Computed values

When a tantalum-on-tellurium antisite defect in Ta6O19Te2 in P63/m is calculated with r²SCAN+rVV10 with HSE06 band edges (remark: further charges may be stable), the (0/+1) donor level above the valence band is 4.10 eV and the (0/+1) donor level below the conduction band is 0.24 eV.
When a substitutional oxygen impurity at the antimony site in ordered In0.5Al0.5Sb in I-42d (in the growth environment that most promotes this defect) is calculated with r²SCAN+rVV10 with HSE06 band edges (remark: further charges may be stable), the formation energy for EF in the middle of the band gap is 2.74 eV.
When the (100) surface of Sr2NiMoO6 in I4/m (ending in O over O) is calculated with r²SCAN+U, the γ_surf is 1.1 J m⁻².
When Li4P2O8·4H2O(001) surface in P21/c (terminated by H (out of OH), with O (out of OH), O, H, H, H, O, PO, LiO, O, 2 Li, O, LiO, PO, O, H, H, H, O, OH, OH and O beneath) is calculated with r²SCAN, the scalar surface stress ½ Tr f (positive if tensile) is 0.0 N/m.